DFT results

orthorhombic BaTiO3 in Amm2, -2.4% biaxial strain in the (001) plane, other dimensions held
functional: DFT-PBEsol
strain-induced change in total energy: 19.66 meV per atom
average in-plane stress (σ_xx + σ_yy)/2 (tensile > 0): -10.54 GPa

cubic YZr3 in Pm-3m
functional: MACE-MPA-0 (machine-learned potential)
remark: without LO-TO splitting
highest Γ-point phonon frequency: 105 cm^-1